Computed values

Calculations on NaTl2WF6 (space group C2/m, No. 12) with r2SCAN+U yield a formation energy of -2.44 eV per atom.
With DFT (r2SCAN), we obtain for NaYO2 (space group C2/c) an elastic constant (C44) of 70.7 GPa, an elastic constant (C55) of 69.6 GPa, an elastic constant (C66) of 75.5 GPa, an elastic constant (C15) of -7.5 GPa, an elastic constant (C25) of -3.0 GPa and an elastic constant (C35) of -22.1 GPa.
With r2SCAN+rVV10, we obtain for Tl5I5Cl (space group C2/m, No. 12) a nearest neighbours (Tl–Cl) of 3.17 Å and a nearest neighbours (Tl–I) of 3.26 Å.
With DFT (r2SCAN), we obtain for Hf2Cu3Ga4 (space group Cmce) a plasma frequency of 3.87 eV, a rms Fermi velocity of 5.42 ×10⁵ m/s, a resistivity times mean free path of 18.9 ×10⁻¹⁶ Ω m², a lowest plasma frequency of 3.16 eV, a highest plasma frequency of 4.53 eV and a resistivity times mean free path along best axis of 14.0 ×10⁻¹⁶ Ω m².
Calculations on Y3Cu (space group Cmcm, No. 63) with DFT (r2SCAN) yield an electrons per atom (filled shells, Y 4d) of 2.1, a band centre from the Fermi level (filled shells, Y 4d) of -1.25 eV, an electrons per atom (filled shells, Cu 3d) of 9.7 and a band centre from the Fermi level (filled shells, Cu 3d) of -3.40 eV.
Calculations on Sr3CaMg8 (space group R3m) with DFT (r2SCAN) yield a resistivity times mean free path along worst axis of 16.1 ×10⁻¹⁶ Ω m².
With r2SCAN+U, we obtain for Cs4Ni3F10 (space group Cmce, No. 64) an elastic constant (C11) of 67.9 GPa, an elastic constant (C12) of 27.0 GPa, an elastic constant (C13) of 26.0 GPa, an elastic constant (C22) of 64.2 GPa, an elastic constant (C23) of 26.9 GPa and an elastic constant (C33) of 64.7 GPa.
Calculations on YCuZnP2 (space group P3m1, No. 156) with DFT (r2SCAN) yield a hole mass (in the ab plane) of 0.22 m_e and a hole mass (along c) of 0.53 m_e.